MACE-MPA-0 (machine-learned potential) run on PZT 50/50 (space group Pmm2), biaxial ε∥ = +1.5%, (010) plane (remark: doubtful: it relaxed to a cell whose proportions differ from the given one's by over 8%) finished: cell volume per atom = 15 Å³ per atom
PBE run on Ge7Si (space group P3m1), biaxial ε∥ = +1%, (0001) plane finished: cell volume per atom = 24 Å³ per atom
PBEsol run on Hf5ZrCN5 (space group Cm), ε = -2.4% along [001], all other strain components zero finished: electronic density of states near the Fermi level (within about 0.4 eV) = 0.272 states/eV per atom, strain energy per atom = 10.67 meV/atom, uniaxial stress (+ tensile, − compressive) = -12.77 GPa
LDA run on In4Sb3P (space group P-43m), lattice parameters set to In4As3P values finished: average nearest-neighbor distance ⟨dNN⟩ = 2.518 angstrom, mean Sb-site bond distance (CN = 4) = 2.640 angstrom